| crystal | space group | case | theory | remark | density of states N(E) averaged over approximately E$_{F}$ ± 0.2 eV [states/eV per atom] |
|---|---|---|---|---|---|
| CuSc$_{2}$S(110) slab | Cmcm, No. 63 | 10.5 Å thick film | HSE06 | - | 0.479 |
| NiCaSb$_{2}$ | P4/nmm, No. 129 | - | PBEsol | doubtful | 0.499 |
| Au2Al | Fm-3m | (110) surface, 17.0 Å film | PBEsol | - | 0.356 |
| Ag2CuSnTe4 | I-42m | (100) surface, 6.1 Å film | HSE06 | - | 0.443 |